Simulation summary

Q: What does PET-OMat-S (machine-learned potential) give for ordered Ba1.5Sr0.5ZnAsSb (space group Pm, #6)?
A: The E_form is -0.87 eV/atom.

Task: estimate the PET-MAD-S 1.6 (machine-learned potential) result for RbCsPtC2 (space group P3m1, #156).
Answer: stiffness matrix element C44 6.74 GPa and VRH Poisson's ratio 0.346

Task: estimate the r²SCAN result for BeZnGe2As4 (space group I-4, #82) (+2.25% shear strain between [100] and [001]) (remark: without LO-TO splitting).
Answer: highest-frequency Γ mode without LO–TO splitting 511 1/cm

Q: What does GFN1-xTB (tight binding) give for ordered In0.25Ga0.75P0.5As0.5 (space group P3m1, #156) (at 2 GPa)?
A: The min. optical phonon freq. at Γ (imag. as negative) is 30.87 1/cm.